Calculated properties

Q: What does DFT (LDA) give for SrCa2O3 (P-3m1) (remark: without LO-TO splitting)?
A: The maximum zone-center phonon frequency (no LO-TO splitting) is 510 1/cm.

Task: estimate the DFT-PBEsol result for Ag2AlF5 (Immm) (remark: without LO-TO splitting).
Answer: maximum zone-center phonon frequency (no LO-TO splitting) 578 1/cm

Task: estimate the DFT-PBEsol result for HgTlCl (P4/nmm) (remark: without LO-TO splitting).
Answer: maximum zone-center phonon frequency (no LO-TO splitting) 111 1/cm

Q: What does DFT-PBEsol give for Ta3MoGa2C2 (P3m1) (remark: without LO-TO splitting)?
A: The maximum zone-center phonon frequency (no LO-TO splitting) is 685 1/cm.